DFT results

Task: estimate the DFT-PBE result for rhombohedral ordered In₀.₅Al₀.₅Te (R-3m) (at the lattice parameters of LiAlTe₂).
Answer: near-Fermi-level density of states (DOS, window half-width ≈ 0.2 eV) 0.374 states/eV per atom and mean Fermi velocity ⟨v_F⟩ 8.005 10⁵ m/s

Q: What does PBE+D3(BJ) give for Ni3TeP3Cl3 (R3) (+1.6% uniaxial strain along [0001])?
A: The near-Fermi-level density of states (DOS, window half-width ≈ 0.2 eV) is 0.651 states/eV per atom, the ΔE vs. the undeformed cell is 0.434 meV atom⁻¹ and the σ (uniaxial, tension positive) is 0.488 GPa.

Task: estimate the DFT-PBEsol result for HfZrTiN3 (Imm2) (-1.6% uniaxial strain along [100]).
Answer: near-Fermi-level density of states (DOS, window half-width ≈ 0.2 eV) 0.382 states/eV per atom, ΔE vs. the undeformed cell 3.458 meV atom⁻¹ and σ (uniaxial, tension positive) -6.368 GPa

Q: What does DFT-PBEsol give for PtCo3SiS2 (R-3m)?
A: The near-Fermi-level density of states (DOS, window half-width ≈ 0.2 eV) is 0.807 states/eV per atom, the DOS spin polarization near E_F is 1.14 % and the maximum atom-resolved spin moment is 0.689 μ_B.

Task: estimate the MS2 result for monoclinic Ti₂PdPtSi₄ (Pm) (at the lattice parameters of Ti₂PdNiSi₄) (remark: doubtful).
Answer: near-Fermi-level density of states (DOS, window half-width ≈ 0.2 eV) 0.216 states/eV per atom

Task: estimate the SCAN result for cubic indium monosulfide (InS) (Fm-3m).
Answer: near-Fermi-level density of states (DOS, window half-width ≈ 0.2 eV) 0.470 states/eV per atom and mean Fermi velocity ⟨v_F⟩ 7.955 10⁵ m/s

Q: What does DFT-PBEsol give for monoclinic PtCoGeSi (Pm) ((100) biaxial strain, ε_∥ = +3%, ε_⊥ = 0)?
A: The near-Fermi-level density of states (DOS, window half-width ≈ 0.2 eV) is 0.221 states/eV per atom, the ΔE vs. the undeformed cell is 26.98 meV atom⁻¹ and the average in-plane stress (tensile positive) is 9.933 GPa.

Q: What does DFT-r2SCAN give for Fe2CoMn (R3m)?
A: The near-Fermi-level density of states (DOS, window half-width ≈ 0.2 eV) is 0.696 states/eV per atom, the mean Fermi velocity ⟨v_F⟩ is 3.498 10⁵ m/s, the DOS spin polarization near E_F is -30.84 % and the maximum atom-resolved spin moment is 2.883 μ_B.

Task: estimate the DFT-PBEsol result for rhombohedral ordered Ta₁.₅Nb₁.₅Sn (R32) (at the lattice parameters of Ta₃Nb₃Ge₂).
Answer: near-Fermi-level density of states (DOS, window half-width ≈ 0.2 eV) 1.238 states/eV per atom

Q: What does DFT-PBE give for BaPd2SbBi (Pmm2) (-1.2% biaxial strain in the (001) plane)?
A: The near-Fermi-level density of states (DOS, window half-width ≈ 0.2 eV) is 0.558 states/eV per atom, the ΔE vs. the undeformed cell is 1.725 meV atom⁻¹ and the average in-plane stress (tensile positive) is -0.972 GPa.

Q: What does r2SCAN+rVV10 give for orthorhombic LaYTe₆ (Amm2) (+2.4% biaxial strain parallel to (001)) (remark: doubtful)?
A: The near-Fermi-level density of states (DOS, window half-width ≈ 0.2 eV) is 0.274 states/eV per atom.

Q: What does DFT-r2SCAN give for rock-salt LaS (Fm-3m)?
A: The near-Fermi-level density of states (DOS, window half-width ≈ 0.2 eV) is 0.554 states/eV per atom and the mean Fermi velocity ⟨v_F⟩ is 7.238 10⁵ m/s.